First-principles data

## fcc hafnium
GGA-PBEsol results
longitudinal wave speed cL in a polycrystal: 3.555 km s⁻¹
polycrystalline shear wave velocity: 1.888 km s⁻¹
θD from the mean sound velocity: 225.8 K
measured: Hf (P63/mmc): Debye temperature 252 K (low-temperature value); Hf (hcp, P63/mmc): longitudinal speed of sound 3671 m/s (293 K), transverse speed of sound 2000 m/s

## ScInN2 in P4/mmm, +1.2% [001]/[110] shear strain
GGA-PBEsol results
VRH shear modulus G: 121.1 GPa
Hill-averaged Young's modulus: 301.0 GPa
energy relative to the unstrained structure: 0.693 meV/atom
tangential stress: 1.561 GPa
isotropic Poisson ratio (VRH): 0.243